Crystal & Space group & Case & Functional & Remark & Result \\
\hline
short-circuited Cr/PbZr$_{0.5}$Ti$_{0.5}$O$_{3}$/Cr heterostructure (tetragonal P4mm film, all layers (001)-oriented) & - & 16 cation planes thick, ending in (Zr,Ti)O2 below and PbO above, ordered alloy, bcc Cr strained to fit the film, abrupt single-domain model, at the bottom electrode & LDA on r2SCAN+rVV10 geometries & the same calculation in r2SCAN+rVV10 missed its lab check; sensitive to spin; a band edge may be pinned at the Fermi level; carriers spilled into the film in r2SCAN+rVV10, so barriers and fields reflect a pinned band edge, not the interface; electrons in the film probably pin an interface's barrier; includes any change in the interface's bonding & change in electron Schottky barrier height on polarization reversal (P away from minus toward the electrode) 0.43 eV \\
amorphous gallium-zinc oxide (5:1 Ga:Zn) & - & O atom (neighbours Ga at 1.75 Å (which has 4 O), Ga at 1.79 Å (5 O)), defect-free, quenched sample 4, 1 eV broadening, energy scale calibrated to ZnO's measured peak & LAK with a full core hole on r2SCAN geometries & not checked against measurements; a learned potential made the glass & O K-edge absorption intensity at the top of peak 1 of 3 (as a cross section) 0.71 Mb; σ$_{peak}$ (O K-edge, 2nd of 3 peaks) 0.86 Mb; absolute height of the 3rd of 3 oxygen K-edge absorption peaks 0.41 Mb \\
Hf$_{0.75}$Zr$_{0.25}$O$_{2}$:Si (Pca2₁, Si on 3.12% of cation sites) & - & stress-free, one quasi-random Hf23Zr8SiO64 cell & r2SCAN+rVV10 & not checked against measurements & lattice constant a 5.256 Å; b 5.014 Å; c-axis lattice constant 5.041 Å \\
NiSi$_{2}$ & Fm-3m & Ge dopant on a Ni site, rich limits set by the pure elements or spontaneous vacancies, ignoring other compounds & RPBE on r2SCAN geometries & not checked against measurements & heat of solution of bulk germanium at the Ni-rich limit 3.60 eV; heat of solution of bulk germanium at the Si-rich limit 2.66 eV \\